crystal  system  method  remark  stable charge with the Fermi level at the VBM of amorphous InGaZnO4 [e]  stable charge with the Fermi level at the CBM of amorphous InGaZnO4 [e]
O monovacancy with additional H and F near the interface of amorphous InGaZnO₄ capped with amorphous SiO₂ (model 2)  1.7 Å from interface 1 on the amorphous SiO₂ side  HISS  one site in one model; shallow levels aren't counted; the defect moves or rebonds away from this site  2  0.00